Calculations on trigonal TaW4Mo in P-3m1 with r2SCAN yield a formation energy of -0.08 eV per atom.

Calculations on orthorhombic LiY2O3H in Immm with HSE06 yield a formation energy of -2.71 eV per atom.

With LDA, we obtain for rhombohedral PbHg3ZnTe5 in R3m a formation energy of -0.15 eV per atom.

Calculations on rhombohedral Ga2Sc2AlN5 in R3m with BEEF-vdW yield a formation energy of -0.92 eV per atom.

With r2SCAN, we obtain for rhombohedral AlSc3GaN5 in R3m a formation energy of -1.58 eV per atom.

Calculations on trigonal Cd4Mg2STe5 in P3m1 with r2SCAN yield a formation energy of -0.77 eV per atom.

Calculations on orthorhombic La2Cd4Zn2GaSn in C222 with LAK (remark: doubtful: it includes the strain energy of another functional's geometry) yield a formation energy of -0.26 eV per atom.

Calculations on tetragonal YCu3Ge in P4mm with PET-MAD-S 1.6 (machine-learned potential) yield a formation energy of -0.35 eV per atom.